Computed values

When orthorhombic potassium phosphide (KP) [P2₁2₁2₁, orthorhombic] is calculated with DFT (r2SCAN), the formation energy is -0.56 eV/atom.

When the (101) face of orthorhombic platinum germanide (PtGe₂) [Pnnm, orthorhombic] is calculated with RPBE, the adsorption energy of CO by RPBE is -0.75 eV, the adsorption energy of COOH by RPBE is -0.05 eV and the adsorption energy of CO less that of COOH by RPBE is -0.70 eV.

We ran DFT (r2SCAN) on the (101̄0) face of hexagonal hafnium germanide (Hf₅Ge₃) [P6₃/mcm, hexagonal] (remark: on (10−10), next to Hf) and found that its barrier to splitting gaseous CH4 in r2SCAN is 0.241 eV, its barrier to splitting adsorbed CH4 in r2SCAN is 0.38 eV, its transition-state energy for splitting CH4 in r2SCAN is 0.24 eV and its energy of CH4's fragments side by side in r2SCAN is -0.70 eV.

When NiSnF4 [P-1] is calculated with r2SCAN+U, the shear modulus is 32 GPa and the Young's modulus is 74 GPa.

When Sc2PdGe [Fm-3m] is calculated with DFT (r2SCAN), the volume is 18.3 Å³/atom.

We ran DFT (r2SCAN) on monoclinic CaSbO₃ [P2₁, monoclinic] (NM calculation) and found that its volume is 13.3 Å³/atom.

We ran DFT (r2SCAN) on the (0001) face of hexagonal scandium cadmium carbide (Sc₃CdC₂) [P6₃/mmc, hexagonal] and found that its surface energy is 0.70 J/m2.

When the (131) surface of Ti3AlN [Cmcm] is calculated with DFT (r2SCAN), the surface energy is 2.34 J/m2.